The (0001) surface of Au2Sb in P63/mmc (12.8 Å film) was studied in PBEsol, where its D(E) averaged from about 0.2 eV below to about 0.2 eV above EF equals 0.419 states/eV per atom. a Mg4RhNi(110) slab in P4/mmm, tetragonal (film thickness 11.0 Å) was studied in r2SCAN, where its D(E) averaged from about 0.2 eV below to about 0.2 eV above EF equals 0.441 states/eV per atom. Within MS0, V2GaC in R-3m, rhombohedral is found to have a D(E) averaged from about 0.2 eV below to about 0.2 eV above EF of 0.635 states/eV per atom and an average electron speed at the Fermi level of 3.147 10⁵ m/s. Within r2SCAN+SOC, Ir2Pt in P-3m1, trigonal is found to have a D(E) averaged from about 0.2 eV below to about 0.2 eV above EF of 1.086 states/eV per atom and an average electron speed at the Fermi level of 4.734 10⁵ m/s.